Calculated properties

Crystal, Symmetry, System, Theory, Length of lattice vector a [Å], Unit cell dimension b [Å], Unit cell dimension c [Å], Crystal density [g cm⁻³], Mean nearest-neighbour distance [Å], Smallest first-neighbour distance of molybdenum [Å]
CoCu4IrMoW, "Amm2, No. 38", under biaxial strain of +0.5% in the (001) plane, r2SCAN meta-GGA, 4.287, 5.238, 9.243, 12.56, 2.494, 2.484